| Formula | Space group | Case | Functional | Result |
|---|---|---|---|---|
| Ca4NCl5 | C2/m | - | r2SCAN+rVV10 | enthalpy of formation -2.40 eV per atom |
| Hf2ZrN4 | Pnma | - | G0W0 with spin-orbit coupling | calculated energy gap 0.57 eV |
| Sc5AsSe4 | Immm | (010) surface | r²SCAN | surface energy 0.54 J m⁻² |
| SrTa2O6 (strontium tantalum oxide) | Pbam | - | r²SCAN | enthalpy of formation -3.27 eV per atom |